Calculated properties

1. interstitial O atom in the vicinity of the a-HfO<sub>2</sub>/a-In<sub>3</sub>GaZn<sub>2</sub>O<sub>8</sub> interface, inside the amorphous HfO<sub>2</sub> film, 5.1 Å off interface 1, +2 state bonded to 3 hafnium and 1 oxygen, -2 state bonded to 3 hafnium: HISS (remark: one site in one model; a metastable level in HSE06; the glass itself may hold the carrier; the defect moves or rebonds away from this site; a charge may be bound only by the small cell; the same calculation in HSE06 missed its lab check) +2/+1 CTL referenced to the VBM of amorphous In<sub>3</sub>GaZn<sub>2</sub>O<sub>8</sub> 0.27 eV